First-principles data

Crystal  Symmetry  Method  Result
CaGaGe2Rh  I-4m2  r²SCAN  mean Bader atomic volume of calcium 13.7 Å3; mean Bader atomic volume of rhodium 20.9 Å3; mean Bader atomic volume of gallium 15.3 Å3; mean Bader atomic volume of germanium 20.7 Å3
Sr2NiF6  P42/mnm  r2SCAN+U  mean Bader atomic volume of strontium 17.5 Å3; mean Bader atomic volume of nickel 9.1 Å3; mean Bader atomic volume of fluorine 17.0 Å3
F6Li2W  P4_2/mnm  r2SCAN+U  mean Bader atomic volume of lithium 3.0 Å3; mean Bader atomic volume of tungsten 11.3 Å3; mean Bader atomic volume of fluorine 13.8 Å3
Ti3O3N2  Cmcm  r²SCAN  mean Bader atomic volume of titanium 7.2 Å3; mean Bader atomic volume of oxygen 14.0 Å3; mean Bader atomic volume of nitrogen 13.9 Å3